Crystal & Case & Theory & Remark & Result \\
\hline
the gas-phase ion-pair formation e⁻ + IrF(NH2) → Ir(NH2)⁺ + F⁻ + e⁻ & - & PBE0-D3(BJ)//ωB97X-D3(BJ) & not checked against measurements; a ground state's spin is unsure & thermodynamic threshold (T = 0 K) 9.39 eV \\
amorphous In-Ga-Zn oxide (In:Ga:Zn = 1:1:4) & H atom (neighbours Zn at 1.68 Å (which has 3 O), Zn at 1.72 Å (3 O); nearest O at 2.83 and 2.93 Å) at an O vacancy holding one H (charge -1; as H on metal; the missing O was bonded to 1 In and 2 Zn; nearest metals Zn at 1.9 Å, Zn at 1.9 Å, In at 2.5 Å, Zn at 3.0 Å and Ga at 3.1 Å) & LAK on r²SCAN geometries & such values missed their lab check, which had only other elements; a learned potential made the glass; metals trap two of the electrons, and in HSE06 such forms are almost never as stable as charge +1; includes a lasting rearrangement of the glass & ²H NMR quadrupolar coupling parameter C_Q 0.049 MHz; asymmetry parameter of the nuclear quadrupole interaction 0.73 \\
Ge(100)(2×1) with two Cl atoms per dimer (one on each Ge) & etch step (*Ge)2(*GeCl)GeCl + HF(g) → (*Ge)2(*GeCl)GeF + HCl(g) (HF replacing Cl), periodic slab with a lateral area of 1.28 nm² & transition-state theory on HSE06-D3(BJ)//r²SCAN+rVV10 with a ωB97M-V cluster correction & r2SCAN+rVV10 missed its lab check on barriers & common logarithm of the rate in s⁻¹ per empty site for crossing the barrier from the gas at 1 Torr and 25 °C -11.4; common logarithm of the rate in s⁻¹ per empty site for crossing the barrier from the gas at 1 Torr and 250 °C -5.3; common logarithm of the rate in s⁻¹ per empty site for crossing the barrier from the gas at 1 Torr and 600 °C -2.0; common logarithm of the rate coefficient in s⁻¹ for crossing the barrier from the adsorbed state at 25 °C -5.2; common logarithm of the rate coefficient in s⁻¹ for crossing the barrier from the adsorbed state at 250 °C 2.5 \\
product complex of the gas-phase silylation CoCp2 + SiH4 → Co(SiH3)Cp + CpH & total electron spin 1/2 & PW6B95-D3(BJ)//ωB97X-D3(BJ) & not checked against measurements & enthalpy minus the summed enthalpies of the isolated reactants, all at 298 K 64.3 kJ mol⁻¹ \\